Calculated properties

1. orthorhombic SZO (space group Pnma, orthorhombic): DFT-PBEsol mean electron mass 0.68 m_e
2. rhombohedral AgLi$_{4}$F$_{5}$ (space group R$\bar{3}$m, rhombohedral), +3% equibiaxial strain in (0001), other strain components zero: DFT (LDA) energy relative to the unstrained cell 9.089 meV/atom, mean in-plane stress, positive in tension 5.219 GPa